DFT-r2SCAN gives an O atom (bonded to 1 In and 2 Ga; 2.83 Å from the defect) at an O vacancy holding two H (charge 0; as two H on metals; the missing O was bonded to 2 In and 1 Ga; nearest metals In at 2.0 Å, Ga at 2.0 Å, In at 2.9 Å, Ga at 3.6 Å and Ga at 3.9 Å) in InGaZnO4 (amorphous) (remark: not checked against measurements; a learned potential made the glass; includes a lasting rearrangement of the glass; with the core hole its sign may differ) an initial-state O 1s binding-energy shift (relative to its element's mean in the defect-free film) of 0.14 eV and an initial-state O 1s binding-energy shift (relative to the same atom without the defect) of 0.13 eV.